At the HSE06 level, SrBe₂N₂ (I4/mcm) shows a formation enthalpy of -1.1 eV per atom.
According to r²SCAN+D4, SbAs₂S₃I₃ (P2₁) has a formation enthalpy of -0.2 eV per atom.
At the r²SCAN+D4 level, W₃Se₄ (R3̄) shows a formation enthalpy of -0.4 eV per atom.
According to PBE, Dy2O2IBr (Pmma) has a formation enthalpy of -2.8 eV per atom.